amorphous Ta2O5 with 4.7 OH per nm², reaction O-H* + MoO2Cl2 → O-MoO2Cl* + HCl at a full inhibitor layer of (dimethylamino)trimethylsilane (bound by SiMe3(NMe2) + H* → SiC3H9* + C2H7N; 3.9 per nm²), 1.27 nm² cell, gas at 10 Pa; transition-state theory on r2SCAN+rVV10 (remark: not checked against measurements; from a constrained structure, not a true saddle; one patch of a glass that a learned potential made; the constraint may raise the top; the slab has a lower form; the true top may be higher; with estimated vibrations); Arrhenius activation energy Ea with the adsorbed state as initial state, T = 400 °C 2.33 eV; log10(A / s⁻¹) for the reaction from the adsorbed state at 400 °C 10.8; log10 k_fwd (k_fwd in s⁻¹, adsorbed reactant) at 400 °C -6.6; log10 of the reaction probability per surface collision at 400 °C -21.1
clean TiN(100), reaction C6H6N* + H2 → aniline + H* at a full inhibitor layer of aniline (bound by aniline → C6H6N* + ½ H2; 4.5 per nm²), in-plane cell area 1.78 nm², pressure of the gas 10 Pa; transition-state theory on rev-vdW-DF2//r2SCAN+rVV10 (remark: r2SCAN+rVV10 missed its lab check on layers' densities and losses); Arrhenius activation energy Ea with the adsorbed state as initial state, T = 250 °C 0.43 eV; log10 k_fwd (k_fwd in s⁻¹, adsorbed reactant) at 250 °C 7.6; log10 of the backward rate constant (s⁻¹) at 250 °C 11.6; EA (Arrhenius) for volatile product desorption at 250 °C 1.45 eV; log10(k_des/s⁻¹) of the gaseous product at 250 °C 4.7; log10 of the reaction probability per surface collision at 250 °C -13.1
amorphous Si3N4, surface groups: 4.3 NH2/nm² + 4.3 NH/nm², reaction N-H* + HfCp(NMe2)3 → N-Hf(C5H5)(NMe2)2* + HNMe2 (HfCp(NMe2)3 = (cyclopentadienyl)tris(dimethylamido)hafnium) at a full inhibitor layer of methanesulfonic acid (bound by MeSO3H + NH2* → CH3SO3* + NH3; 3.4 per nm²), in-plane cell area 1.16 nm², pressure of the gas 10 Pa; transition-state theory on HSE06-D3(BJ)//r2SCAN+rVV10 (remark: not checked against measurements; a spectator ligand has slipped on or left its metal; from a constrained structure, not a true saddle; its edge-sharing tetrahedra may be unusually reactive; one patch of a glass that a learned potential made; the slab has a lower form; with estimated vibrations); Arrhenius activation energy Ea with the adsorbed state as initial state, T = 250 °C 2.55 eV; log10 k_fwd (k_fwd in s⁻¹, adsorbed reactant) at 250 °C -13.6; log10 of the reaction probability per surface collision at 250 °C -26.1
amorphous Al2O3 with 7.2 OH per nm², reaction Mo(C6H6)2 → Mo(C6H6)* + C6H6 at a full inhibitor layer of (dimethylamino)trimethylsilane (bound by SiMe3(NMe2) + H* → SiC3H9* + C2H7N; 2.7 per nm²), less one molecule per cell,, 1.11 nm² cell, gas at 10 Pa; transition-state theory on r2SCAN+rVV10 (remark: not checked against measurements; from a constrained structure, not a true saddle; one patch of a glass that a learned potential made; the slab has a lower form; the true top may be higher; with estimated vibrations); Arrhenius activation energy Ea with the adsorbed state as initial state, T = 250 °C 1.38 eV; log10(A / s⁻¹) for the reaction from the adsorbed state at 250 °C 13.5; log10 k_fwd (k_fwd in s⁻¹, adsorbed reactant) at 250 °C 0.1
amorphous SiO2 with 4.1 OH/nm², reaction O-[C3H9Si]* + WCl5 → O-WCl4* + [C3H9Si]Cl at a full inhibitor layer of (dimethylamino)trimethylsilane (bound by SiMe3(NMe2) + H* → SiC3H9* + C2H7N; 2.8 per nm²), in-plane cell area 1.45 nm², pressure of the gas 10 Pa; transition-state theory on optB88-vdW//r2SCAN+rVV10 (remark: not checked against measurements; one patch of a glass that a learned potential made; the slab has a lower form; with estimated vibrations); Arrhenius activation energy Ea with the adsorbed state as initial state, T = 400 °C 1.85 eV; log10 k_fwd (k_fwd in s⁻¹, adsorbed reactant) at 400 °C -1.3; log10 of the backward rate constant (s⁻¹) at 400 °C 7.0; log10 of the reaction probability per surface collision at 400 °C -13.6
amorphous HfO2 with 6.7 OH/nm², reaction PH2(tBu) → C4H10P* + H* (by P-H scission, with the H going to the surface's O; PH2(tBu) = (tert-butyl)phosphine), in-plane cell area 1.19 nm², pressure of the gas 10 Pa; transition-state theory on rev-vdW-DF2//r2SCAN+rVV10 (remark: this method missed its lab check on sticking probabilities; one patch of a glass that a learned potential made; other bonds change too); Arrhenius activation energy Ea with the adsorbed state as initial state, T = 250 °C 1.00 eV; log10 k_fwd (k_fwd in s⁻¹, adsorbed reactant) at 250 °C 2.6; log10 of the backward rate constant (s⁻¹) at 250 °C 12.1; log10(r_fwd / s⁻¹) per site at 250 °C, reverse reaction neglected -2.7
bare Ru(0001) surface, reaction AlCl3 → AlCl2* + Cl* at a full inhibitor layer of (dimethylamino)trimethylsilane (bound by SiMe3(NMe2) → SiC5H14N* + ½ H2; 1.9 per nm²), in-plane cell area 1.57 nm², pressure of the gas 10 Pa; transition-state theory on rev-vdW-DF2//r2SCAN+rVV10 (remark: not checked against measurements; from a constrained structure, not a true saddle; the inhibitors move aside, over an unknown barrier; the top may be a constrained point on the way into the layer; with estimated vibrations); Arrhenius activation energy Ea with the adsorbed state as initial state, T = 250 °C 1.69 eV; log10 k_fwd (k_fwd in s⁻¹, adsorbed reactant) at 250 °C -2.8; log10 of the backward rate constant (s⁻¹) at 250 °C -8.2; log10 of the reaction probability per surface collision at 250 °C -7.9
bare Mo(110), reaction [C4H10O3P]* + Ru(tmm)(CO)3 → [C4H10O3P]Ru(tmm)(CO)2* + CO (Ru(tmm)(CO)3 = tricarbonyl(trimethylenemethane)ruthenium) at a full inhibitor layer of butylphosphonic acid (bound by BuPO3H2 → PC4H10O3* + ½ H2; 5.9 per nm²), less one molecule per cell,, 1.54 nm² cell, gas at 10 Pa; transition-state theory on optB88-vdW//r2SCAN+rVV10 (remark: not checked against measurements; from a constrained structure, not a true saddle; the reference layer relaxed to a lower form; with estimated vibrations); Arrhenius activation energy Ea with the adsorbed state as initial state, T = 250 °C 4.97 eV; log10 k_fwd (k_fwd in s⁻¹, adsorbed reactant) at 250 °C -37.1; log10 of the reaction probability per surface collision at 250 °C -50.4
bare W(110) surface, reaction Hf(NMe2)4 → C8H23HfN4* + H* (by C-H scission; Hf(NMe2)4 = tetrakis(dimethylamido)hafnium) at a full inhibitor layer of methoxytrimethylsilane (bound by SiMe3(OMe) → SiC4H11O* + ½ H2; 2.7 per nm²), in-plane cell area 1.48 nm², pressure of the gas 10 Pa; transition-state theory on r2SCAN+rVV10 (remark: not checked against measurements; an unconfirmed saddle; with estimated vibrations); Arrhenius activation energy Ea with the adsorbed state as initial state, T = 250 °C 0.99 eV; log10(A / s⁻¹) for the reaction from the adsorbed state at 250 °C 8.5; log10 k_fwd (k_fwd in s⁻¹, adsorbed reactant) at 250 °C -1.0; log10 of the backward rate constant (s⁻¹) at 250 °C 8.6; log10 of the reaction probability per surface collision at 250 °C -14.8
bare Cu(111) surface, reaction [CH3O3S]* + Ru(tmm)(CO)3 → [CH3O3S]Ru(tmm)(CO)2* + CO (Ru(tmm)(CO)3 = tricarbonyl(trimethylenemethane)ruthenium) at a full inhibitor layer of methanesulfonic acid (bound by MeSO3H → CH3SO3* + ½ H2; 5.4 per nm²), less one molecule per cell,, in-plane cell area 1.48 nm², pressure of the gas 10 Pa; transition-state theory on r2SCAN+rVV10 (remark: not checked against measurements; the reference layer relaxed to a lower form; with estimated vibrations); Arrhenius activation energy Ea with the adsorbed state as initial state, T = 250 °C 1.74 eV; log10(A / s⁻¹) for the reaction from the adsorbed state at 250 °C 13.0; log10 k_fwd (k_fwd in s⁻¹, adsorbed reactant) at 250 °C -3.7; log10 of the backward rate constant (s⁻¹) at 250 °C 7.8; EA (Arrhenius) for volatile product desorption at 250 °C 0.31 eV; log10 A (s⁻¹) for desorption of the gaseous product at 250 °C 14.0
monoclinic ZrO2(-111), hydroxylated (4.5 bridging OH per nm²), reaction O-H* + MoCl5 → O-MoCl4* + HCl at a full inhibitor layer of bis(dimethylamino)dimethylsilane (bound by SiMe2(NMe2)2 + H* → SiC4H12N* + C2H7N; 2.3 per nm²), in-plane cell area 1.33 nm², pressure of the gas 10 Pa; transition-state theory on rev-vdW-DF2//r2SCAN+rVV10 (remark: not checked against measurements; a structure isn't fully relaxed; from a constrained structure, not a true saddle; the reference layer relaxed to a lower form; with estimated vibrations); Arrhenius activation energy Ea with the adsorbed state as initial state, T = 400 °C 3.41 eV; log10 k_fwd (k_fwd in s⁻¹, adsorbed reactant) at 400 °C -13.2; log10 of the reaction probability per surface collision at 400 °C -27.9